Calculated properties

Compound & System & Method & Remark & Molecular adsorption energy (negative if bound) [eV] \\
\hline
amorphous Al2O3 with 7.2 OH per nm² & MoCl5 adsorbed on a full inhibitor layer of CF3C2H4SH (bound by CF3C2H4SH + OH* → C3H4SF3* + H2O; 2.7 per nm²), less one molecule per cell,, 1.11 nm² cell & rev-vdW-DF2//r2SCAN+rVV10 & not checked against measurements; one patch of a glass that a learned potential made; the slab has a lower form & -1.76 \\
bare W(110) & tetrakis(tert-butoxo)hafnium adsorbed on a full inhibitor layer of (dimethylamino)trimethylsilane (bound by SiMe3(NMe2) → SiC5H14N* + ½ H2; 2.0 per nm²), 1.48 nm² cell & r2SCAN+rVV10 & not checked against measurements & -0.78 \\
amorphous HfO$_2$ surface bearing 6.7 OH groups per nm² & bis(dimethylamino)dimethylsilane adsorbed, 1.19 nm² cell & HSE06-D3(BJ)//r2SCAN+rVV10 & not checked against measurements; one patch of a glass that a learned potential made & -1.35 \\
clean (100)-oriented TiN surface & MoO2Cl2 adsorbed on a full inhibitor layer of benzotriazole (bound by benzotriazole → C6H4N3* + ½ H2; 5.0 per nm²), 1.78 nm² cell & r2SCAN+rVV10 & not checked against measurements; its electronic state is in doubt & -0.48 \\
amorphous SiO$_2$ surface bearing 4.1 OH groups per nm² & WF6 adsorbed on a full inhibitor layer of bis(dimethylamino)dimethylsilane (bound by SiMe2(NMe2)2 + H* → SiC4H12N* + C2H7N; 2.1 per nm²), less one molecule per cell,, 1.45 nm² cell & HSE06-D3(BJ)//r2SCAN+rVV10 & not checked against measurements; one patch of a glass that a learned potential made; the reference layer relaxed to a lower form; the slab has a lower form & -0.53 \\
bare Cu(100) & H2 adsorbed, 1.01 nm² cell & rev-vdW-DF2//r2SCAN+rVV10 & this method missed its lab check on desorption & 0.05 \\
bare Co(0001) & dicarbonyl(methylcyclopentadienyl)(nitrosyl)molybdenum adsorbed, 0.84 nm² cell & RPBE//r2SCAN+rVV10 & not checked against measurements & -0.34 \\
amorphous Ta$_2$O$_5$ surface bearing 4.7 OH groups per nm² & bis(acetylacetonato)dicarbonylruthenium adsorbed, 1.27 nm² cell & ωB97M-V//r2SCAN+rVV10 & not checked against measurements; crowded by its periodic images; one patch of a glass that a learned potential made; the slab has a lower form & -1.80 \\
a-Si$_3$N$_4$ slab terminated by NH$_2$ (4.3 nm⁻²) and NH (4.3 nm⁻²) & RuO4 adsorbed on a full inhibitor layer of acetic acid (bound by AcOH + NH2* → C2H3O2* + NH3; 4.3 per nm²), less one molecule per cell,, 1.16 nm² cell & rev-vdW-DF2//r2SCAN+rVV10 & not checked against measurements; one patch of a glass that a learned potential made; the slab has a lower form & -0.56 \\
clean molybdenum (110) surface & MoCl5 adsorbed on a full inhibitor layer of bis(dimethylamino)dimethylsilane (bound by SiMe2(NMe2)2 → SiC6H17N2* + ½ H2; 2.0 per nm²), less one molecule per cell,, 1.54 nm² cell & optB88-vdW//r2SCAN+rVV10 & not checked against measurements; its electronic state is in doubt; the inhibitors move aside, over an unknown barrier & -6.38 \\
clean ruthenium (0001) surface & ethanethiol adsorbed, 1.01 nm² cell & RPBE//r2SCAN+rVV10 & not checked against measurements & -0.70 \\
adsorbate-free Si$_{0.5}$Ge$_{0.5}$(100) with p(2×2) dimer buckling & BCl3 adsorbed, 1.22 nm² cell & HSE06-D3(BJ)//r2SCAN+rVV10 & not checked against measurements; one random arrangement of the alloy & -0.57 \\